Crystal & Symmetry & System & Theory & Remark & Result \\
\hline
isolated slab with 8 metal-atom layers built from bulk ferroelectric Pca21 Hf$_{0.5}$Zr$_{0.5}$O$_2$ in the (011) orientation & - & polar axis c, Hf and Zr in alternate planes, in-plane lattice relaxed, with areas as cut, with 1 × (OH⁻ added on the positive face and H⁺ added on the negative face) per 37 Å² cell & LDA on r2SCAN+rVV10 geometries & not checked against measurements; sensitive to the arrangement of H & vacuum level difference between the polar faces (positive minus negative) 0.83 eV \\
Cu & Fm-3m & coherent twin boundary on (111), under 2% compressive biaxial strain in the plane & LDA on r2SCAN geometries & not checked against measurements & fault energy per unit area 19.5 mJ/m² \\
hydroxylated (001) surface of monoclinic HfO$_2$, bearing 7.6 bridging OH groups per square nanometre & - & reaction O-H* + Si2Cl6 → O-Si(SiCl3)Cl2* + HCl (first ligand exchange; SiCl3 = trichlorosilyl), 1.06 nm² cell & rev-vdW-DF2//r2SCAN+rVV10 & not checked against measurements & adsorption energy before reaction (negative if bound) -1.79 eV; overall reaction energy at the best site found, separated reactants to separated products -1.59 eV \\
(10-10) surface of LaCl$_3$ & - & reaction La* + 3 Cl* + 2 PMe3(g) → La vacancy + LaCl3(PMe3)2(g) at a top La atom (originally bonded to 8 Cl), 1.96 nm² cell & ωB97M-V//r2SCAN+rVV10 & not checked against measurements & net reaction energy per atom removed 3.21 eV \\
SiHBr$_3$(ads) on W(110) & - & - & rev-vdW-DF2 & some starts fell apart, so it may be short-lived & minimum bond length from adsorbed-species bromine to surface tungsten 2.80 angstrom; longest intra-adsorbate Br-Si bond length 2.28 angstrom; adsorbate Si–H bond length 1.49 angstrom \\
wurtzite AlN with Be on 12.5% of the cation sites and Si on 12.5% of the cation sites & - & stress-free, one quasi-random Al36Be6Si6N48 cell, lowest unconstrained path found for polarization reversal in 48 formula units & r2SCAN+rVV10 & - & volume per cation site at the transition state 20.20 Å3; transition-state c/a ratio 1.626; calculated band gap E$_g$ (at the transition state) 3.91 eV \\
amorphous InGaZnO$_4$ (a-InGaZnO$_4$) & - & O atom (bonded to 1 Ga and 2 Zn; 3.41 Å from the defect) at interstitial H (charge +1; as a hydroxyl; nearest metals Zn at 2.3 Å, Ga at 2.5 Å, Zn at 2.6 Å, Ga at 2.7 Å and Zn at 3.4 Å) & LAK on r2SCAN geometries & such values missed their lab check; a learned potential made the glass & ¹⁷O quadrupole coupling constant (C_Q) 4.85 MHz \\
bare Au(111) surface & - & ordered monolayer of the thiol C18H38S (R-SH → RS* + ½ H2, R = octadecyl), 3.92 molecules per nm², 2 per cell & optB88-vdW on rev-vdW-DF2 geometries & this kind of calculation missed its lab check; without the metal adatoms that real thiolates bind; such changes were mostly too negative; noisy by about 0.05 eV; without the herringbone reconstruction & Φ$_{coated}$ − Φ$_{uncoated}$ -1.42 eV \\
amorphous In-Ga-Zn-O (In:Ga:Zn = 4:2:3) & - & Zn atom (bonded to 4 O at 1.91 to 2.05 Å), defect-free, quenched sample 1 & r2SCAN with semicore states & such values missed their lab check; a learned potential made the glass & ⁶⁷Zn quadrupole coupling C_Q (eQV_zz/h) -13.9 MHz \\
amorphous In-Ga-Zn-O (In:Ga:Zn = 2:1:2) & - & In atom (neighbours O at 2.10, 2.10, 2.11, 2.17 and 2.32 Å; nearest metal Zn at 3.08 Å; 5.3 Å from the defect) at an O vacancy (charge +1; the missing O was bonded to 3 In; nearest metals In at 2.1 Å, In at 2.2 Å, In at 2.6 Å, In at 3.3 Å and Zn at 3.5 Å) & HSE06 on r2SCAN geometries & a learned potential made the glass; this form is never the stable one in HSE06 & site-projected s spin magnetisation (PAW sphere) 0.002 electrons; atomic p spin population (PAW sphere) 0.000 electrons; d-projected spin population within the atomic PAW sphere 0.000 electrons \\
a bilayer of WSSe (S-W-Se from the bottom) on MoSSe (S-Mo-Se from the bottom) in AbA BaB stacking & - & sites lettered from the bottom, anions in capitals, strained to a common lattice & HSE06-D3(BJ) on r2SCAN+rVV10 geometries & not checked against measurements & electrostatic potential difference (vacuum above minus vacuum below) 1499.9 mV \\
gas-phase dissociative electron attachment e⁻ + AlMe2Ph → AlMePh + CH3⁻ & - & - & ωB97M-V//ωB97X-D3(BJ) & not checked against measurements & thermodynamic threshold (T = 0 K) 3.64 eV \\
gaseous Ir(NH2NH)(CO)2 & - & - & ωB97X-D3(BJ) & - & μ 4.49 D \\
the gas-phase ion-pair formation e⁻ + AsN → As⁻ + N⁺ + e⁻ & - & parent molecule: arsenic mononitride & ωB97M-V//ωB97X-D3(BJ) & not checked against measurements & thermodynamic threshold (T = 0 K) 18.38 eV \\
V_O defect in amorphous Ga-Zn oxide, Ga/Zn = 2/1 & - & 168-atom sample no. 1 & HISS + transition-state theory with r2SCAN prefactors & a learned potential made the glass; not checked against measurements & log10 D$_{eff}$ [cm²/s] (T = 100 °C, E$_F$ = CBM, trapping at q = 0) -42.7; log10 D$_{eff}$ [cm²/s] (T = 200 °C, E$_F$ = CBM, trapping at q = 0) -33.9; log10 D$_{eff}$ [cm²/s] (T = 300 °C, E$_F$ = CBM, trapping at q = 0) -28.2; log10 D$_{eff}$ [cm²/s] (T = 400 °C, E$_F$ = CBM, trapping at q = 0) -24.2 \\
gaseous Co(MeCp)(C4H6) & - & C4H6: butadiene & PBE0-D3(BJ) & - & r$_{min}$(Co–C), centre to ligand 1.958 angstrom; maximum centre–ligand Co–C bond distance 2.085 angstrom; intrinsic atomic orbital partial charge on the central cobalt 0.87 e; atoms-in-molecules (AIM) charge of the central Co atom 0.68 e \\